formula & space group & system & functional & r$_{min}$(Pt–N), charge state q = +1 [Å] & Pt displacement from the ideal lattice site, charge state +1 [Å] & r$_{min}$(Pt–N), charge state q = 0 [Å] & Pt displacement from the ideal lattice site, charge state 0 [Å] & r$_{min}$(Pt–N), charge state q = -1 [Å] & Pt displacement from the ideal lattice site, charge state -1 [Å] \\
\hline
CN$_4$Si$_2$ & Aea2, no. 41 & point defect Pt$_{Si}$ & HSE & 1.89 & 0.38 & 1.98 & 0.45 & 2.01 & 0.53 \\